Simulation summary

HSE06 with r2SCAN's spin-orbit shift run on MoSi₂N₄/MoS₂ heterobilayer finished: calculated band gap Eg of MoS₂ = 2.07 eV, calculated band gap Eg of MoSi₂N₄ = 2.40 eV
r2SCAN+rVV10 with HSE06 band edges run on Pm-3m SrMg(111) on Cm InGa3N4(010) [wurtzite (11-20)] (remark: this method failed a lab check: a barrier's change between two metals on one substrate) finished: Ec − EF at the interface = 0.337 eV, EF − Ev at the interface = 1.85 eV
r2SCAN+rVV10 run on Sc₂C(0001) (P3̄m1) deposited on CuInO₂(112̄0) (R3̄m), lattice match 2 (remark: this method failed a lab check: work of separation) finished: work of separation = 4.13 J/m²
HSE06+SOC run on SiGe (50% Ge)/Si heterostructure grown on Si(001) finished: Ec(Si) - Ec(Si₀.₅Ge₀.₅) = -0.180 eV, Ev(Si₀.₅Ge₀.₅) - Ev(Si) = 0.522 eV, calculated band gap Eg of Si₀.₅Ge₀.₅ = 0.781 eV, calculated band gap Eg of Si = 1.12 eV [measured: the interface of Si with Si0.5Ge0.5: conduction band offset = 30 meV, or 0.03 eV (Si0.5Ge0.5's edge is the higher, film, strained, on unstrained Si (y = 0), error 60 meV, in situ x-ray photoemission), valence band offset = 240 meV, or 0.24 eV (Si0.5Ge0.5's edge is the higher, film, strained, on Si0.75Ge0.25 buffer, error 60 meV, in situ x-ray photoemission)]